First-principles data

Compound & Symmetry & Case & Method & Remark & Result \\
\hline
GeLi2RaSe4 & I-42m & - & N12-SX & - & theoretical smallest direct gap 2.505 eV \\
Se8TiZr3 & R-3m & - & r2SCAN+D3(BJ) & - & theoretical widest gap near the Fermi level 0.233 eV; theoretical gap between filled and empty levels 0.233 eV \\
GeLaPt2(001) surface & Cmcm & 12.5 Å film & HSE06 hybrid DFT & - & work function 3.49 eV \\
Ru2Y(10-10) surface & P6_3/mmc & 13.5 Å film & r2SCAN+SOC & doubtful: it includes the strain energy of another functional's geometry & surface energy 1.98 J/m2 \\
hexagonal H3LaO3(0001) surface & P6_3/m & 7.6 Å film & MS1 & - & electron affinity 1.06 eV \\
GeAs2Te4 & R-3m & Na substituting for Ge, 1 in 4 & rVV10 & - & lattice constant a 4.210 Å; lattice constant c 39.89 Å; mean distance from the doped site to its 6 nearest neighbours 3.079 Å; change in volume per atom -0.217 % \\
Al2GaN3Zr6 & C2/m & - & HSEsol & - & volume 15.9 Å³/atom \\
Ba2AuP & Fm-3m & - & HSE06 hybrid DFT & - & theoretical smallest direct gap 1.312 eV; hole mass (harmonic mean over directions) 0.247 m_e \\